First-principles data

[DFT (r2SCAN)] CdPt3 (I4/mmm, tetragonal): net magnetic moment = 0.00 μB/atom
[DFT (r2SCAN)] Na4Al3Ti3O12Cl (P-43n): density = 2.32 g/cm³, energy above competing phases = 36 meV/atom, cohesive energy = 5.74 eV/atom
[DFT (r2SCAN)] Ir7Ta (Fm-3m, cubic): volume = 14.5 Å³/atom
[DFT (r2SCAN)] GaPtRh (Pnma, orthorhombic): largest atomic moment = 0.26 μB, magnetisation = 0.09 T, size of the spin polarisation at Fermi level = 10 %, lead of parallel spins over the best other order = 7.7 meV per magnetic atom